First-principles data

Q: What does HSE06 hybrid DFT give for tetragonal BeCd₄S₅ (#82) (+2.25% isotropic strain within the (001) plane)?
A: The mean electron effective mass is 0.20 electron masses.

Task: estimate the HSE06 hybrid DFT result for rhombohedral SrSnZr₂O₆ (#146).
Answer: mean electron effective mass 2.00 electron masses

Task: estimate the DFT (PBEsol) result for MgBe3Po4 (P-43m).
Answer: mean electron effective mass 0.09 electron masses

Q: What does optB88-vdW give for triclinic C₄H₅BrN₂O (#2) (at 2 GPa) (remark: doubtful)?
A: The mean electron effective mass is 2.69 electron masses.

Task: estimate the r2SCAN+rVV10 result for monoclinic HfZr₂S₃Se₃ (#8) (+1.6% biaxial strain parallel to (001), zero out-of-plane strain) (remark: doubtful).
Answer: mean electron effective mass 0.71 electron masses

Q: What does r2SCAN meta-GGA give for MgBeZn4S6 (Cm) (+1% uniaxial strain along [100])?
A: The mean electron effective mass is 0.25 electron masses.

Task: estimate the r2SCAN+D3(BJ) result for monoclinic Si₂H₄O₂SSe (#7) (at 1 GPa) (remark: doubtful).
Answer: mean electron effective mass 2.03 electron masses

Task: estimate the r2SCAN meta-GGA result for cubic Ba₂BiTaO₆.
Answer: mean electron effective mass 0.77 electron masses

Task: estimate the r2SCAN meta-GGA result for orthorhombic InBPAs (#31).
Answer: mean electron effective mass 0.35 electron masses

Q: What does rev-vdW-DF2 give for monoclinic HgN₃ (mercury(I) azide) (#14)?
A: The mean electron effective mass is 1.72 electron masses.

Task: estimate the r2SCAN+D3(BJ) result for monoclinic Mo₃Se₃S₂Te (#8).
Answer: mean electron effective mass 0.76 electron masses

Task: estimate the DFT (PBEsol) result for rhombohedral CaSnC₂O₆ (#148) (+3% biaxial strain parallel to (0001), zero out-of-plane strain) (remark: doubtful).
Answer: mean electron effective mass 1.23 electron masses